Formula, Case, Method, Remark, "O 1s binding energy (referenced to the vacuum level of the adsorbate-free surface, calibrated to one measured line) [eV]", O 1s binding energy shift relative to the substrate peak [eV]
"hydroxylated α-cristobalite SiO2(101) (single silanols, 4.9 OH/nm²)", "surface O atom (bonded to H, and to Si of the adsorbate; accepting an H bond from O, donating an H bond to O; 0.9 Å above the adsorbate-free surface's top heavy atom) beside reacted SiF2 (turned into F2HOSi (with OH from the slab, on Si)), coverage = 0.61/nm2", PBEsol ΔSCF on r2SCAN+rVV10 geometries, "its lab check passed, but had no case like this; other products may be lower", 538.44, 0.50